Calculated properties

ωB97M-V/SMD//B3LYP-D4 run on the aqueous cleavage of the Sn-O bond of Sn(OH)3-OSn(OH)3 (a cluster model of SnO2) by HF2⁻, no further explicit waters, etchant at 1 mol/L, a path on which the metal first binds the new group (remark: this method missed its lab check; includes the metal's uptake of water; the metal may hold too few waters; with so few waters the separated reactants lie too high, so the etchant seems too reactive; forms with a further bridge, which can be much lower, were left out) finished: E_el(INT1, bond intact, new non-water group on the metal) − E_el(separated reactants) = -108.1 kJ/mol, TS2 electronic energy referenced to the free reactants (Sn-F bond-forming step) = -81.7 kJ/mol, relative electronic energy of intermediate 2 with the bond uncleaved and a new ligand other than water at the metal center (separated reactants = 0) = -156.9 kJ/mol, electronic energy ΔE of the third TS (transfer of H) measured from the isolated reactants = -92.8 kJ/mol
ωB97M(2) with measured sublimation enthalpies run on reaction Ni(acac)2(g) + 12 N2O(g) → Ni(s) + 6 CO2(g) + 4 CO(g) + 7 H2(g) + 12 N2(g), acac: acetylacetonate (remark: the same calculation in ωB97M-V missed its lab check) finished: heat of reaction at 298 K (ΔH) = -31.04 eV
DFT-HSE06 run on ferroelectric lithium tantalate, substitutional Sr impurity at the Ta site (Sr_Ta), with the pure elements as reservoirs (remark: a hybrid suits this metal reservoir poorly; not checked against measurements) finished: defect formation enthalpy with the Fermi energy at midgap = 6.10 eV, equilibrium charge state for a mid-gap Fermi level = -3 e, energy of formation for net charge +3 with the electron chemical potential at the VBM = 4.49 eV, energy of formation for net charge +1 with the electron chemical potential at the VBM = 7.15 eV, energy of formation for net charge -3 with the electron chemical potential at the VBM = 14.24 eV
r²SCAN+rVV10//rev-vdW-DF2 run on reaction MoH2Cp2(g) + 2 SiHCl3(g) + 3 H2(g) → MoSi2(s) + CpH(g) + 3/2 C2H4(g) + C2H2(g) + 6 HCl(g) (remark: this method missed its lab check, putting depositions too far uphill) finished: electronic reaction energy ΔE_r = 5.65 eV, ΔG at 200 °C with each gas at 1 bar = 3.02 eV, ΔG at 300 °C with each gas at 1 bar = 2.45 eV, ΔG at 400 °C with each gas at 1 bar = 1.89 eV
DD-RSH-CAM run on rutile GeO2 [P42/mnm], interstitial Cu (remark: a lower state may be missing; this method missed its lab check on levels) finished: ZPL position for hole capture by a center of charge +1 = 4.51 eV, d_FC (hole capture, initial charge state +1) = 1.85 eV, mean phonon energy ħω for hole capture at q = +1 = 62 meV, classical nonradiative hole-trapping barrier (defect charge +1 before capture) = 0.95 eV, photoluminescence peak energy for radiative recombination of a valence-band hole with the defect in charge state +1 = 2.65 eV, free-to-bound emission linewidth at 300 K (hole capture in charge state +1) = 0.88 eV
DFT-r2SCAN run on amorphous In-Ga-Zn oxide (In:Ga:Zn = 3:2:1), O atom (bonded to 2 In, 1 Ga and 1 Zn; 3.93 Å from the defect) at interstitial H (charge -1; as a hydroxyl; nearest metals Ga at 2.4 Å, Ga at 2.5 Å, In at 2.6 Å, In at 2.9 Å and Ga at 3.3 Å) (remark: not checked against measurements; a learned potential made the glass; metals trap two of the electrons, and in HSE06 such forms are almost never as stable as charge +1; without the cell's charged background, about 0.2 eV higher per unit of positive charge; with the core hole its sign may differ) finished: initial-state chemical shift of the O 1s binding energy from its mean in the defect-free film = 0.16 eV, initial-state O 1s core-level shift (CLS) from the same atom's binding energy in the pristine structure = 0.19 eV
DD-r²SCAN run on 4H-SiC [P63mc], Sc on Si's site next to interstitial C, on the quasi-cubic site of Si, net spin 0 μB at charge +1 and 1 μB at charge 0 finished: (0/1+) level relative to the valence band maximum = 1.67 eV, (0/1+) level's depth below the conduction band minimum = 1.83 eV
G0W0@ωB97X-D3(BJ)//ωB97X-D3(BJ) run on gaseous In(CH2SiMe3)Cl2, name: dichloro(trimethylsilylmethyl)indium (remark: not checked against measurements) finished: negative of the energy of occupied level 2 relative to vacuum, counted from the highest, degenerate levels grouped = 11.2 eV, negative of the energy of occupied level 3 relative to vacuum, counted from the highest, degenerate levels grouped = 11.3 eV, negative of the energy of occupied level 4 relative to vacuum, counted from the highest, degenerate levels grouped = 11.6 eV, negative of the energy of occupied level 5 relative to vacuum, counted from the highest, degenerate levels grouped = 12.1 eV, negative of the energy of occupied level 6 relative to vacuum, counted from the highest, degenerate levels grouped = 12.3 eV, negative of the energy of occupied level 7 relative to vacuum, counted from the highest, degenerate levels grouped = 14.0 eV
r²SCAN on HSE06 geometries run on α-aluminum oxide, substitutional La impurity at the Al site neighboring a substitutional C impurity at the Al site (La_Al–C_Al), charge +2, spin 1/2, about C1 symmetry, nucleus: O with 3 Al at 1.79 to 1.98 Å, 2.08 Å from the atom with the most spin (remark: in a test radical the isotropic part was over 25% off the all-electron value) finished: isotropic hyperfine parameter a for ¹⁷O = -97.3 MHz, anisotropic ¹⁷O hyperfine coupling constant b (A∥ = a + 2b) = -56.8 MHz
r²SCAN+rVV10//rev-vdW-DF2 run on Co(PF3)4 on Co/Si-terminated CoSi(100) with 5.1 preadsorbed P atoms/nm², 1.56 nm² cell (remark: the same calculation in rev-vdW-DF2 missed its lab check on clean surfaces; the surface itself rearranges; an adsorbed state may be short-lived; the slab's lower magnetic state isn't used; it binds differently on the clean surface) finished: ΔΔE_ads vs. clean surface (positive = weaker binding) = 0.88 eV
DFT-PBEsol run on β-Si3N4(0001) functionalized with NH2 at 6.0/nm² and NH at 6.0/nm², band of the bend of CH bonded to two C and Ru (the 6th highest in wavenumber of 7 such; 2 modes per cell) at the reacting site after the step Ru(chd)(CO)3 → Ru(chd)(CO)2* + CO (chd = 1,3-cyclohexadiene), 1.5 nm² cell (remark: such values missed their lab check in r2SCAN+rVV10; the product may have lower forms) finished: ω_harm (intensity-weighted mean) = 909 cm⁻¹
harmonic transition-state theory on rev-vdW-DF2 run on reaction tmm* → CH2CCH2* + CH2* on Hf/N-terminated HfN(100), tmm: trimethylenemethane (remark: this method missed its lab check on barriers) finished: log10(k_1/s⁻¹), forward step, T = 200 °C = -8.0, log10(k_1/s⁻¹), forward step, T = 300 °C = -4.3, log10(k_1/s⁻¹), forward step, T = 400 °C = -1.7, lg(k_rev/s⁻¹) at 300 °C, site-normalised, unit coverages = 7.2
HISS + one-dimensional multiphonon theory with HSE06 coupling run on monoclinic gallium(III) oxide, Ga vacancy defect neighboring a substitutional Zr impurity at the Ga site (Vac_Ga–Zr_Ga), on the Ga site with 4 O neighbours at a mean 1.84 Å and the Ga site with 4 O neighbours at a mean 1.84 Å, net spin 2 μB at charge 0 and 1 μB at charge -1 (remark: it has rearranged away from the named sites; one charge is never the lowest (negative U); from an extrapolated curve; such values missed their lab check badly, and real capture can be far faster) finished: direct non-radiative multiphonon capture cross-section for electrons at 300 K, defect initially in charge state 0 = 1e-19 cm²
RPBE//rev-vdW-DF2 run on adsorbed CCHCO on Pt(111) (remark: the same calculation in rev-vdW-DF2 missed its lab check) finished: energy of formation from CH4(g), H2O(g) and H2(g) = 4.93 eV
RPBE//rev-vdW-DF2 run on AlClI* → AlCl* + I* on Al/Cu-terminated θ-CuAl2(101) finished: forward activation barrier from the adsorbed reactant = 0.32 eV
r²SCAN+rVV10 run on OH-terminated m-ZrO2(001) (7.5 bridging OH nm⁻²), C atom (in C4H10AlO; bonded to H, O and 2 C) of the adsorbed product of the step O-H* + AlMe2(OiPr) → O-AlMe(OiPr)* + CH4, coverage 0.93 per nm² (remark: the product may have lower forms) finished: C–H bond length = 1.09 Å, C–O bond length = 1.44 Å, internuclear distance of the carbon-carbon bond = 1.52 Å, height above the topmost non-hydrogen atom of the adsorbate-free surface = 2.0 Å
DFT-PBEsol run on monoclinic (P21/c) HfO2 with Y on 12.5% of the cation sites and compensating vacancies on 3.12% of the O sites, clamped to the polar phase's (001) plane at +2% biaxial strain, in its own lowest orientation, one quasi-random Hf28Y4O62 cell (remark: not checked against measurements) finished: energy referenced to the polar Pca21 film = -63.5 meV per formula unit
PBE0-D3(BJ)/SMD//B3LYP-D4 run on Si-Si bond rupture of Si(OH)F-Si under attack by HF2⁻ (with NH4⁺) in aqueous solution, on an edge of a ten-atom cage of silicon with H caps, as on a (100) face (cluster model), 3 further explicit waters, etchant at 1 mol/L, its parts already together, associative path (remark: this method missed its lab check) finished: Gibbs free energy barrier at 25 °C (largest rise from the reactants or any preceding minimum) = 47.1 kJ/mol, log10 k (Eyring, per bond, k in s⁻¹, 25 °C, 1 M preassociated etchant) = 4.5
optB88-vdW on rev-vdW-DF2 geometries run on clean tantalum (110) surface, ordered monolayer of the sulfonic acid C12H26O3S (R-SO3H → RSO3* + ½ H2, R = dodecyl) (remark: not checked against measurements; a small difference, which magnifies errors) finished: ΔE per added molecule (3.72 → 4.35 molecules/nm², ΔE < 0 favorable) = -3.3 eV, ΔE per added molecule (4.35 → 5.21 molecules/nm², ΔE < 0 favorable) = -3.8 eV
rev-vdW-DF2//r²SCAN+rVV10 run on F-covered monoclinic HfO2(-111), 18.3 F atoms/nm², ligand transfer F* + B(OCH3)3 → OCH3* + BF(OCH3)2, which hands OCH3 to a top Hf atom (originally bonded to 5 F and 3 O), 1.31 nm² cell (remark: not checked against measurements; other bonds change too; the starting site has a lower form; the surface is metastable, as it has a lower form) finished: reaction energy to the adsorbed products, referenced to the separated reactants, excluding desorption = -0.19 eV
harmonic transition-state theory on r²SCAN+rVV10//rev-vdW-DF2 run on dissociation of adsorbed Si3H8 into adsorbed SiH3SiH2SiH2 and H on the Br-covered, Si-terminated Mo3Si(110) surface (7.4 Br nm⁻²), 1.35 nm² cell (remark: the same calculation in rev-vdW-DF2 missed its lab check on clean surfaces' barriers; it may split as it lands; the layer rearranges into a higher form than its reference, and a lower one may exist; only an estimate, as no saddle converged) finished: log10(k_1/s⁻¹), forward step, T = 200 °C = -0.5, log10(k_1/s⁻¹), forward step, T = 300 °C = 1.5, log10(k_1/s⁻¹), forward step, T = 400 °C = 2.9
ωB97M-V/SMD//B3LYP-D4 run on the fifth transition state in the aqueous cleavage of the Si-O bond of SiF3-OHf(OH)3 (a cluster model of a silicate of Hf) by water (helped by H3PO4), 3 further explicit waters, etchant at 1 mol/L, associative path; at this point: Si-O breaks finished: Wiberg bond order (WBO) of the silicon–oxygen bond to the leaving group = 0.15, IAO charge on the central Si atom = 1.98 e, IAO partial charge of the leaving oxygen atom = -0.82 e
r²SCAN+rVV10 run on Se vacancy near the interface of h-BN on single-layer WSe2, 1.6 Å into the monolayer WSe2 from interface 1 (remark: one site in one model; one charge is only metastable; includes a wider rearrangement of the stack; the same calculation in HSE06 missed its lab check) finished: trap level E_t(-1/-2) measured from E_V of the WSe2 monolayer = 1.77 eV
harmonic transition-state theory on optB88-vdW//rev-vdW-DF2 run on the reaction SiCl* + H* → HCl* + Si* on Ni/Si-terminated NiSi(010) (axes b < a < c) (remark: the same calculation in rev-vdW-DF2 missed its lab check on barriers; only an estimate, as no saddle converged) finished: lg(k_f/s⁻¹) at 200 °C, site-normalised, unit coverages = -2.9, lg(k_f/s⁻¹) at 300 °C, site-normalised, unit coverages = 0.1, lg(k_f/s⁻¹) at 400 °C, site-normalised, unit coverages = 2.1, lg(k_rev/s⁻¹) at 300 °C, site-normalised, unit coverages = 12.9